{"compound": "the gas-phase protolysis BCl3 + CH3CH2OH → BCl2OCH2CH3 + HCl", "method": "ωB97X-D3(BJ)", "length of the newly formed B–O bond in the first product [Å]": 1.33, "Mayer bond order (MBO) of the newly formed B–O bond in the first product": 1.50, "B Hirshfeld charge (first product) [e]": 0.21, "d(H–Cl) of the new bond in the second product [Å]": 1.28, "Mayer's bond order for the new hydrogen-chlorine bond in the second-listed product": 0.99}